CuMn4GaSe8 (space group I-4m2), neutral Se vacancy (next to 1 Ga and 3 Mn), 28-atom cell by optB86b-vdW → density of states within about 0.4 eV of the Fermi level 0.534 states/eV per atom, spin polarisation near the Fermi level 35.97 %, net spin moment of the cell 31.53 μB, largest spin moment on one atom 3.802 μB
FrTl2Cl3 (space group I4/mmm), neutral Tl-on-Fr antisite, 30-atom cell by HSE06 → computed widest gap near the Fermi level 4.030 eV, computed gap between filled and empty levels 4.030 eV